| crystal | case | method | remark | stable charge with the Fermi level at the VBM of bixbyite In2O3 [e] | stable charge with the Fermi level at the CBM of bixbyite In2O3 [e] |
|---|---|---|---|---|---|
| near-interface O vacancy with H incorporated in an amorphous Al2O3/bixbyite In2O3(001) stack | 4.7 Å past interface 1 into the bixbyite In2O3 | HISS | one site in one model; shallow levels aren't counted; the passivant doesn't stay bonded at the defect; its depth differs with its charge | 3 | 1 |